Computed values

crystal; symmetry; system; method; remark; relative energy of the site with local cubic stacking 0.9 Å from the fault midplane on the cation-face side [eV]; site energy at 1.6 Å from the fault center toward the anion face (cubic stacking) [eV]; site energy at 4.1 Å from the fault center toward the anion face (cubic stacking) [eV]
carborundum; P6_3mc, #186; substitutional O on the C site at the (5,3) triple Shockley stacking fault on the (0001) plane, polytype: 4H, Zhdanov order: towards the Si face, charge: 0, reference: same defect at the cubic site in bulk; HSE06 on r2SCAN geometries (VASP); "not checked against measurements; a lower structure may be missing"; -0.015; -0.199; -0.298